Calculated properties

When Pt₉Ti₂Mg (P4/mmm, No. 123) is calculated with SOGGA, the density of states within about 0.4 eV of the Fermi energy is 0.482 states/eV per atom.
When In₃AgAu₂Y₂Ca (Ima2, No. 46) is calculated with LDA, the density of states within about 0.4 eV of the Fermi energy is 0.473 states/eV per atom.
When ReWMoNbSe₈ (Pmm2, No. 25) is calculated with OFR2, the density of states within about 0.4 eV of the Fermi energy is 0.428 states/eV per atom.
We ran vdW-DF2 on Al₇Ni₂Co₃Pt₂ (P2/m, No. 10) (sheared by +4.5% between the [010] and [100] axes) and found that its density of states within about 0.4 eV of the Fermi energy is 0.502 states/eV per atom, its spin polarisation near the Fermi level is -10.80 % and its maximum local spin moment is 0.712 Bohr magnetons.
We ran r2SCAN on IrRuO₄ (Pmn2₁, No. 31) ((001) plane strained biaxially by +2.4%) (remark: doubtful: the average over energy may be far from the value at the Fermi level itself, and can even change the other way) and found that its density of states within about 0.4 eV of the Fermi energy is 0.474 states/eV per atom.
When Sn₃TiS₄Se₄ (Pm, No. 6) (uniaxial strain ε = +3% along [010]) is calculated with r2SCAN+rVV10, the density of states within about 0.4 eV of the Fermi energy is 0.217 states/eV per atom, the E_strain is 6.345 meV/atom and the uniaxial normal stress (compression negative) is 2.878 GPa.
When Pb₂AgAu₈ (C2/m, No. 12) is calculated with BLYP, the density of states within about 0.4 eV of the Fermi energy is 0.311 states/eV per atom.
We ran HSE06 on TiTa₂Si₂C₅ (P3m1, No. 156) (P3m1-type order, 30% pairs of dissimilar atoms) and found that its density of states within about 0.4 eV of the Fermi energy is 0.191 states/eV per atom.
We ran WC on HgSn₄PbSe₆ (P2/m, No. 10) and found that its density of states within about 0.4 eV of the Fermi energy is 0.209 states/eV per atom.
We ran HSE06 on Pt₇LuCa₂P₃ (I4̄m2, No. 119) and found that its density of states within about 0.4 eV of the Fermi energy is 0.242 states/eV per atom.
When YLaBa₈N₁₀ (P4, No. 75) is calculated with r2SCAN, the density of states within about 0.4 eV of the Fermi energy is 0.980 states/eV per atom.
When In₈CuCoNi₂ (P422, No. 89) is calculated with rVV10, the density of states within about 0.4 eV of the Fermi energy is 0.576 states/eV per atom.
We ran r2SCAN+rVV10 on Zr₄MoHfN₆ (Pm, No. 6) (uniaxial strain ε = -1.2% along [001]) and found that its density of states within about 0.4 eV of the Fermi energy is 0.316 states/eV per atom, its E_strain is 1.749 meV/atom and its uniaxial normal stress (compression negative) is -3.958 GPa.
When LiNbIrAl (P-42m) (-1.6% biaxial strain in the (100) plane) is calculated with r2SCAN, the density of states within about 0.4 eV of the Fermi energy is 0.184 states/eV per atom, the E_strain is 5.820 meV/atom and the average in-plane stress (tensile positive) is -3.986 GPa.
When Li3AgSc8Ni4 (I4/mmm) is calculated with vdW-DF3-opt2, the density of states within about 0.4 eV of the Fermi energy is 0.872 states/eV per atom.
When SnPdSe₄ (P2₁/c, No. 14) is calculated with r2SCAN, the density of states within about 0.4 eV of the Fermi energy is 0.371 states/eV per atom.